2H-WSe2 in P63/mmc, no. 194, K_{W} defect by r2SCAN+rVV10 (remark: this charge state isn't settled) => distance from the K atom to its nearest neighbour, Se (charge -1) 2.76 Å, displacement of the K atom from the lattice site (charge -1) 0.10 Å